Formula  Symmetry  Functional  Result
TlSbTe2  R-3m  r2SCAN+rVV10  average self-force constant of Tl 26 N/m; average self-force constant of Sb 51 N/m; average self-force constant of Te 58 N/m
Rb6OTe2  P-3m1, trigonal  r2SCAN+rVV10  average self-force constant of Rb 31 N/m; average self-force constant of O 61 N/m; average self-force constant of Te 36 N/m
LaSb3O9  Cmcm, orthorhombic  r2SCAN meta-GGA  average self-force constant of La 149 N/m; average self-force constant of Sb 587 N/m; average self-force constant of O 241 N/m
SrMg2Pd  Cmcm  r2SCAN meta-GGA  average self-force constant of Sr 51 N/m; average self-force constant of Mg 56 N/m; average self-force constant of Pd 55 N/m
farringtonite-type Co3(PO4)2  -  r2SCAN+U  average self-force constant of Co 190 N/m; average self-force constant of P 995 N/m; average self-force constant of O 344 N/m
Fe3(BO3)2  Pnnm  r2SCAN+U  average self-force constant of Fe 151 N/m; average self-force constant of B 595 N/m; average self-force constant of O 307 N/m
Y3BiO7  P-1, triclinic  r2SCAN meta-GGA  average self-force constant of Y 214 N/m; average self-force constant of Bi 490 N/m; average self-force constant of O 175 N/m
MnInCrS4  Imma, orthorhombic  r2SCAN meta-GGA  average self-force constant of Mn 104 N/m; average self-force constant of In 137 N/m; average self-force constant of Cr 173 N/m; average self-force constant of S 131 N/m
Ba3Al2S6  C2/c, monoclinic  r2SCAN+rVV10  average self-force constant of Ba 68 N/m; average self-force constant of Al 215 N/m; average self-force constant of S 116 N/m
HoSeF  Pnma, orthorhombic  r2SCAN meta-GGA  average self-force constant of Ho 163 N/m; average self-force constant of Se 103 N/m; average self-force constant of F 112 N/m
CuAuGa2O4  P-6m2, hexagonal  r2SCAN meta-GGA  average self-force constant of Cu 168 N/m; average self-force constant of Au 178 N/m; average self-force constant of Ga 272 N/m; average self-force constant of O 239 N/m
CaZn2WN4  Pmn2_1, orthorhombic  r2SCAN meta-GGA  average self-force constant of Ca 131 N/m; average self-force constant of Zn 132 N/m; average self-force constant of W 790 N/m; average self-force constant of N 269 N/m